First-principles data

RbTlFeBr4 [P21] by r²SCAN+U+rVV10 => ΔE$_f$ -1.2 eV per atom